Simulation summary

Task: estimate the r2SCAN-D4/SMD//B3LYP-D4 result for F⁻ attack on the germanium model cluster Ge(GeH3)2F-GeH3 with Ge–Ge bond rupture in aqueous solution (3 additional explicit water molecules, 1 M etchant, associative mechanism) (remark: this method missed its lab check).
Answer: Gibbs free energy of association of the separated reactants into the reactant complex at 25 °C 31.5 kJ mol⁻¹, free energy of intermediate 1 (adduct) at 25 °C with respect to the separated reactants 14.2 kJ mol⁻¹, G(INT2) − G(separated reactants) at 25 °C (bond broken, new group on the center) 115.1 kJ mol⁻¹, ΔG(separated reactants → H-transfer TS3) at 25 °C 116.8 kJ mol⁻¹ and Gibbs free energy of the product complex relative to the separated reactants at 25 °C 25.9 kJ mol⁻¹